According to r2SCAN+D3(BJ), Ti2NbHfO8 (Pmm2, orthorhombic) has an average DOS within approximately ±0.4 eV of the Fermi level of 0.400 states/eV per atom. According to HSE06, Nb3S4 (P6_3/m, hexagonal) has an average DOS within approximately ±0.4 eV of the Fermi level of 0.314 states/eV per atom. At the TPSS level, Pd2Sr2Si3Ge3 (C2, monoclinic) shows an average DOS within approximately ±0.4 eV of the Fermi level of 0.342 states/eV per atom. According to r²SCAN, Al_Ni (site 1 of 3) in Ni7Co (P-6m2, hexagonal) (1 in every 21 substituted) has an average DOS within approximately ±0.4 eV of the Fermi level of 1.202 states/eV per atom, a near-E_F spin polarization of -75.38 %, a net magnetic moment of the simulation cell (spin only) of 19.34 μ_B and a highest spin moment of any atom of 2.072 μ_B.